First-principles data

Calculations on Mg3Y3PtSi2 (P31m) with DFT-PBEsol yield an electronic DOS in a window of about ±0.4 eV centered on the Fermi energy of 0.397 states/eV per atom.

With DFT-HSE06, we obtain for N substituting for O (site 2 of 4) in CaTiGe2O7 (C2) (1 in 21) a calculated widest gap in the density of states around EF of 3.265 eV, a calculated HOMO-LUMO gap of 3.265 eV, a net spin magnetic moment per cell of 1 μ_B and a largest single-site spin moment (m_max) of 0.662 μ_B.

With rVV10, we obtain for a freestanding sheet of PuI3 (Cmcm) (layer number N = 1) (remark: doubtful) a work function φ of 5.48 eV.

With rMS-RPBEl, we obtain for the Hf6PtTe2(10-10) surface (P-62m) (thickness t = 6.6 Å) (remark: doubtful: it includes the strain energy of another functional's geometry) a γ_surf of 1.26 J m-2.